Simulation summary

## Ga2Al2BP5 [Cm]
DFT (PBEsol) results
electron effective mass: 0.41 m_e

## BaNiGe [Pnma], (100) surface, 11.7 Å thick film
DFT-LDA results
remark: doubtful: it includes the strain energy of another functional's geometry
surface energy: 0.76 J/m2